Computed values

r²SCAN+rVV10 predicts that the reaction Al-O + H2O → Al-OH + H-O of one molecule with one Al-O bond in Al2SiO5 glass (at one 1.7 Å bond picked for a low transition state and for a low product, with the attacked Al bonded to 4 O, and the leaving O to 2 Al at an angle of 126° to the bond, at the transition state) (remark: a learned potential made the glass; other bonds change too; the attacked bond doesn't fully break) has an imaginary vibrational frequency with the remaining glass atoms frozen of 139 cm⁻¹, an internuclear distance r between the attacked aluminum and the leaving oxygen of 1.75 Å, an interatomic distance from the attacked Al center to the O of the reacting molecule of 2.77 Å, a distance between the attacking molecule's oxygen and the transferring hydrogen of 1.17 Å and a distance of the transferred hydrogen atom from the leaving oxygen atom of 1.27 Å. HSE predicts that monoclinic (P21/c) ZrO2 with Ag on 6.25% of the cation sites and compensating vacancies on 4.69% of the O sites (stress-free, one quasi-random Zr30Ag2O61 cell) (remark: not checked against measurements) has a pseudocubic short-axis length of 5.156 Å, an intermediate-length cell edge in the pseudocubic setting of 5.200 Å and a longest cell edge in the pseudocubic setting of 5.335 Å. r²SCAN+rVV10 with PBEsol's Born charges and ε∞ predicts that a rutile cell of 8 TiO2 formula units in which 1 Al and 1 Ta occupy Ti sites (most energetically favorable configuration examined, (110) film with 0% biaxial misfit strain, symmetry Cm, ideal rutile parent-cell axes a ≤ b, constant-strain monodomain response at 0 K) (remark: this method missed its lab check; for one orientation of the dopants; the cell is polar, so this may be a frozen ferroelectric's response; undoped rutile TiO2 comes out much too soft) has a ⟨ε_s⟩ of 107, an out-of-plane static dielectric constant of 143, a static κ along the a axis of 114, a static dielectric constant along b of 114 and a static permittivity parallel to the c axis of 91.4. rev-vdW-DF2//r²SCAN+rVV10 predicts that the reaction SiH4(g) → SiH3* + H* (dissociative adsorption) at two neighbouring atoms of a step's edge (bare C and bare C) on otherwise H-covered 4H-SiC(0001) with bilayer steps (2.62 nm² cell) (remark: r2SCAN+rVV10 missed its lab check on barriers; a spin crossing wasn't calculated; its electronic state is in doubt) has an activation energy from the adsorbed state of 0.17 eV, a transition state energy with respect to the isolated reactants of -0.06 eV, a reverse reaction barrier of 3.80 eV and an energetic span δE, max(E_j − E_i) with state j after state i of 0.17 eV. HSE06 on r²SCAN geometries gives an In atom (neighbours O at 2.17, 2.23, 2.23, 2.25 and 2.29 Å; H at 1.86 Å; nearest metal In at 3.19 Å; 1.86 Å from the defect) at an O vacancy holding two H (charge 0; as two H on metals; the missing O was bonded to 4 In; nearest metals In at 2.1 Å, In at 2.2 Å, In at 2.6 Å, In at 2.6 Å and In at 3.5 Å) in amorphous indium-gallium oxide (2:1 In:Ga) (remark: such values missed their lab check, which had only other elements; a learned potential made the glass) a ¹¹⁵In nuclear quadrupole coupling constant (C_Q) of 138 MHz and an asymmetry parameter of the nuclear quadrupole interaction of 0.63. r²SCAN predicts that an O atom (bonded to 2 In and 1 Ga; 2.56 Å from the defect) at interstitial H (charge -1; as H on metal; nearest metals Ga at 1.6 Å, Ga at 2.0 Å, Ga at 2.8 Å, In at 3.2 Å and In at 3.2 Å) in amorphous indium-gallium oxide (1:1 In:Ga) (remark: such values missed their lab check; a learned potential made the glass; usually not the lowest form at this charge) has a nuclear quadrupole coupling constant C_Q of ¹⁷O of 5.45 MHz and an asymmetry parameter of the nuclear quadrupole interaction of 0.21. HSE06-D3(BJ)//r²SCAN+rVV10 with a ωB97M-V cluster correction predicts that the reaction H* + H* → H2(g) (recombinative desorption) at the two atoms of one dimer (Ge-H and Sn-H) on H-covered Ge(001)-2×1 (2.56 nm² cell) (remark: not checked against measurements; the surface rearranged as it relaxed) has a ΔE to the non-interacting products (reaction energy) of 1.17 eV, a ΔE(ads. products), pre-desorption reaction energy of 1.07 eV and an E_des (product) of 0.10 eV. B2GP-PLYP-D3(BJ)//ωB97X-D3(BJ) gives the gas-phase dissociative ionization e⁻ + Ti(SiH3)(OMe)3 → Ti(SiH3)(OMe)2 + OCH3⁺ (rearranged) + 2 e⁻ (remark: not checked against measurements) a thermochemical threshold at 0 K of 11.72 eV. a collision-limit estimate on r²SCAN-D4//PBE0-D3(BJ) gives the gas-phase reaction YCp3(SMe2) → YCp3 + Me2S (remark: not checked against measurements) an upper-limit estimate of log10(k_∞ / s⁻¹) at T = 200 °C of 11.1, an upper-limit estimate of log10(k_∞ / s⁻¹) at T = 300 °C of 12.3 and an upper-limit estimate of log10(k_∞ / s⁻¹) at T = 400 °C of 13.1. HSE gives ZrO2 (polar orthorhombic Pca2₁) doped with La on 6.25% of the cation sublattice and charge-balanced by vacancies on 1.56% of O sites (cell and ions relaxed to zero stress, single Zr30La2O63 SQS cell) a mean static dielectric constant at fixed strain of 26.2, a static dielectric constant for E ∥ a (long axis), clamped cell of 22.2, a low-frequency dielectric constant along [010], clamped cell of 27.4 and a static dielectric constant along the polar c axis at fixed strain of 28.9. B3LYP-D4/C-PCM predicts that the first transition state in the aqueous cleavage of the Si-O bond of Si(CH3)3-OSi(CH3)2(OSi(CH3)3) by OH⁻ (3 further explicit waters, etchant at 1 mol/L, associative path; at this point: Si-O forms) has an interatomic distance r(Si-O) for the bond to the departing group of 1.767 Å, a modulus of the imaginary frequency ω_i of 56 cm⁻¹, a length of the forming Si–O bond of 2.189 Å and a ∠(incoming group···central atom–leaving group) of 177 degrees. r²SCAN+rVV10//rev-vdW-DF2 predicts that Al(iPr-amd)(C2H5)2* → Al(C2H5)2* + iPr-amd* on Al/Co-terminated CoAl(110) (iPr-amd: N,N'-diisopropylacetamidinate) (remark: the same calculation in rev-vdW-DF2 missed its lab check; the slab's lower magnetic state isn't used) has an intrinsic activation energy of the surface step, from the adsorbed reactant of 0.06 eV and a transition-state energy relative to the gas-phase reactant of -1.61 eV. r²SCAN gives an O atom (bonded to 3 In and 1 Zn at 2.05 to 2.38 Å) in amorphous In-Ga-Zn oxide (In:Ga:Zn = 4:2:3) (defect-free, quenched sample 4) (remark: such values missed their lab check; a learned potential made the glass) a nuclear quadrupole coupling constant C_Q of ¹⁷O of 2.18 MHz and an asymmetry parameter of the nuclear quadrupole interaction of 0.71. rev-vdW-DF2 predicts that CH3C(CH3)NC(CH3)NC(CH2)CH2 adsorbed on Cu(111) has a smallest bond length between C of the adsorbate and Cu of the surface of 2.09 Å, a smallest bond length between N of the adsorbate and Cu of the surface of 2.01 Å, a largest C-C bond length inside the adsorbate of 1.51 Å and a max. C-N bond length (adsorbate) of 1.43 Å. LAK ΔSCF on r²SCAN geometries gives an O atom (neighbours Zn at 1.88 Å (which has 3 O), Zn at 1.93 Å (4 O), In at 2.01 Å (4 O); 3.39 Å from the defect) at an O vacancy (charge +2; the missing O was bonded to 2 In and 1 Zn; nearest metals Zn at 2.8 Å, In at 2.9 Å, Zn at 3.2 Å, In at 3.3 Å and Ga at 3.6 Å) in amorphous InGaZnO4 with a low mass density of 5.53 g cm⁻³ (remark: not checked against measurements; a learned potential made the glass; without the cell's charged background, about 0.2 eV higher per unit of positive charge) a XPS chemical shift ΔE_b of the O 1s level relative to its mean in the defect-free film of -0.10 eV. r²SCAN with a full core hole predicts that an O atom (neighbours Zn at 2.08 Å (which has 4 O), Zn at 2.12 Å (5 O), In at 2.15 Å (6 O), In at 2.18 Å (6 O)) in amorphous mixed oxide of indium, gallium and zinc in the atomic proportions 1:1:4 (pristine structure from quench run 2, 1 eV line broadening, absolute energy scale set by the measured peak of ZnO) (remark: not checked against measurements; a learned potential made the glass) has an O K-edge XANES peak height (absolute cross section, peak 1 of 3) of 1.03 Mb, a maximum cross-section σ_max of O K-edge absorption peak 2 of 3 of 0.65 Mb and a maximum cross-section of the 3rd of 3 peaks in the O K-edge absorption spectrum of 0.70 Mb. HISS gives V_O defect in the interface region of a-HfO2 on a-In3GaZn2O8 (z = 0.7 Å into a-In3GaZn2O8 (z = 0 at interface 2), bonding neighbors: 1 Hf, 3 In) (remark: one site in one model; shallow levels aren't counted; a lower structure may be missing) a preferred charge state for a Fermi level at the valence band top of amorphous In3GaZn2O8 of 2 e and a q at E_F = E_CBM of amorphous In3GaZn2O8 of 0.00 e. scalar-relativistic Hartree-Fock predicts that an isolated system of one neutral lithium atom and one neutral sodium atom (lowest electronic state found, relative to the separated-atom limit) (remark: not checked against measurements) has an interaction energy at a separation of 0.25 Å of 534.1 eV, an interaction energy at a separation of 0.3 Å of 368.5 eV, an interaction energy at a separation of 0.35 Å of 270.7 eV, an interaction energy at a separation of 0.4 Å of 209.7 eV, an interaction energy at a separation of 0.45 Å of 167.4 eV and an interaction energy at a separation of 0.5 Å of 132.8 eV. transition-state theory on r²SCAN+rVV10 gives the reaction O-H* + SiH2I2 → O-SiHI2* + H2 (first ligand exchange) on amorphous SiO2 with 4.1 OH per nm² (1.45 nm² cell) (remark: this method missed its lab check on barriers; a lower path may exist; one patch of a glass that a learned potential made) a log10 surface reaction rate constant (s⁻¹, from the adsorbed state, 300 °C) of 1.2 and a log10 surface reaction rate constant (s⁻¹, from the adsorbed state, 400 °C) of 2.7. RPBE predicts that the Σ59 (7-13)[11-2] symmetric tilt grain boundary in bcc W (remark: the same calculation in r2SCAN missed its lab check) has a grain boundary energy per unit area of 2.705 J/m^2. ωB97M-V//ωB97X-D3(BJ) gives the gas-phase dissociation MoCl(OEt)⁺ → Mo(OEt)⁺ + Cl (remark: not checked against measurements) an energy of dissociation at 0 K of 4.04 eV. GGA-PBEsol gives carbon atoms inserted at random interstitial positions in cobalt monosilicide (CoSi) (P2_13) (6.2 defects per 100 lattice sites) (remark: the interstitials may not be on their most stable site; a cell changed shape, which a film might not allow; not fully relaxed) a closest C···C contact of 2.49 Å, a d_min(C–Co) of 1.82 Å, a d_min(C–Si) of 1.79 Å, a closest Co···Co contact of 2.33 Å, a d_min(Co–Si) of 2.12 Å and a closest Si···Si contact of 2.45 Å. r²SCAN molecular dynamics gives one impact of a neutral 25 eV Ar atom on pristine Si0.5Ge0.5(100) in the p(2×2) asymmetric-dimer configuration (incident along the normal, aimed at a point 0.1 Å from the highest Si atom, on a line that passes 0.10 Å from Si 0.9 Å below the top and 1.97 Å from Ge 3.1 Å below the top, slab at 0 K, depths below the host's highest atom, negative above it) (remark: one trajectory, not a mean) a potential energy change ΔV at 1.2 fs along the trajectory of -0.02 eV, a potential energy change ΔV at 7.1 fs along the trajectory of 0.08 eV, a potential energy change ΔV at 13 fs along the trajectory of 0.63 eV, a potential energy change ΔV at 19.1 fs along the trajectory of 2.78 eV, a potential energy change ΔV at 26 fs along the trajectory of 11.91 eV and a potential energy change ΔV at 27.5 fs along the trajectory of 12.47 eV. HSE gives hexagonal copper monosulfide (DFT-r2SCAN optimised crystal structure) a ballistic conductance per unit area across the (0001) plane of 0.145 ×10¹⁵ S/m², a ballistic conductance per unit area across the (10-10) plane of 0.417 ×10¹⁵ S/m², a ballistic conductance per unit area across the (11-20) plane of 0.423 ×10¹⁵ S/m² and a ballistic conductance per unit area across the (10-11) plane of 0.410 ×10¹⁵ S/m². rev-vdW-DF2//r²SCAN+rVV10 predicts that tricarbonyl(2,3-dimethylbutadiene)ruthenium adsorbed on a full inhibitor layer of pyridine (bound by pyridine → pyridine*; 2.5 per nm²), less one molecule per cell, on clean Ru(0001) surface (A = 1.57 nm² per cell) (remark: not checked against measurements) has an adsorption energy for molecular (undissociated) adsorption, negative if favorable of -3.22 eV. ωB97M-V//PBE0-D3(BJ) gives the gas-phase reaction Te(NEt2)2 + H2O → Te(NEt2)(OH) + HNEt2 (remark: not checked against measurements) a ΔH_298K for the reaction of -1.2 kJ/mol, a Gibbs free energy change of the reaction at 298 K and 1 bar of -13 kJ/mol, a Gibbs free energy change of the reaction at 500 K and 1 bar of -22 kJ/mol and a Gibbs free energy change of the reaction at 700 K and 1 bar of -31 kJ/mol. r²SCAN predicts that Ni3CdN (Pm-3m) (r2SCAN structure) has a ballistic conductance per unit area across the (001) plane of 0.556 ×10¹⁵ S/m², a ballistic conductance per unit area across the (110) plane of 0.549 ×10¹⁵ S/m² and a ballistic conductance per unit area across the (111) plane of 0.543 ×10¹⁵ S/m². transition-state theory on optB88-vdW//r²SCAN+rVV10 gives the reaction [C4H9S]* + Ru(tmm)(CO)3 → [C4H9S]Ru(tmm)(CO)2* + CO (Ru(tmm)(CO)3 = tricarbonyl(trimethylenemethane)ruthenium) at a full inhibitor layer of butanethiol (bound by BuSH → C4H9S* + ½ H2; 5.6 per nm²) on TiN(100) (clean surface) (supercell area 1.78 nm², p_gas = 10 Pa) (remark: not checked against measurements; from a constrained structure, not a true saddle; its electronic state is in doubt; the final products' energy is unknown; the reference layer relaxed to a lower form; with estimated vibrations) a log10(net TOF / s⁻¹) at 150 °C, without competing reactions of -58.4, a log10(net TOF / s⁻¹) at 250 °C, without competing reactions of -47.7 and a log10(net TOF / s⁻¹) at 350 °C, without competing reactions of -40.4. rev-vdW-DF2 predicts that the reaction CH2NH2* → CHNH2* + H* on Sc/Si-terminated ScSi(010) (axes c < a < b) (remark: this method missed its lab check) has an intrinsic activation energy of the surface step, from the adsorbed reactant of 1.57 eV. CCSD(T)//ωB97X-D3(BJ) gives the gas-phase dissociative ionization e⁻ + AsH2Ph → AsH2 + Ph⁺ + 2 e⁻ (remark: not checked against measurements) a thermochemical threshold at 0 K of 11.34 eV. HSE gives Si_Hf in baddeleyite-type hafnia (charge +1, spin 1/2, about C1 symmetry, nucleus: Hf with 7 O at 2.03 to 2.27 Å, 2.15 Å from the atom with the most spin) (remark: the isotropic part lacks core polarization) a ¹⁷⁷Hf isotropic hyperfine parameter a_iso of -8.14 MHz and an axial part (A∥ − A_iso)/2 of the ¹⁷⁷Hf hyperfine tensor of 0.69 MHz. r²SCAN+rVV10 gives the reaction [C5H7O2]* + WCl5 → Cl* + [C5H7O2]WCl4 at a full inhibitor layer of acetylacetone (enol) (bound by Hacac + OH* → C5H7O2* + H2O; 3.6 per nm²) on amorphous Al2O3 with 7.2 OH/nm² (A = 1.11 nm² per cell) (remark: not checked against measurements; from a constrained structure, not a true saddle; one patch of a glass that a learned potential made; the slab has a lower form; the true top may be higher) a TS energy relative to separated reactants of 2.39 eV and an activation barrier from the adsorbed state of 3.06 eV.